Calculated properties

At the PBEsol level, ordered SrCd<sub>0.5</sub>Zn<sub>0.5</sub>OSe (P3m1, No. 156) shows a reciprocal of the direction-averaged inverse hole effective mass of 0.413 m₀, a polycrystalline shear modulus in the Voigt-Reuss-Hill approximation of 26.45 GPa, a Young's modulus E in the Hill approximation of 69.09 GPa, a C11 of 102.7 GPa and a C12 of 48.95 GPa.

At the PBEsol+D3(BJ) level, SiC (P3m1, No. 156) (+2% uniaxial strain along [1-100], other dimensions held) shows a reciprocal of the direction-averaged inverse hole effective mass of 0.561 m₀. Experiment gives unstrained SiC (6H, P63mc) a hole mass of 1 m_e (single overall value).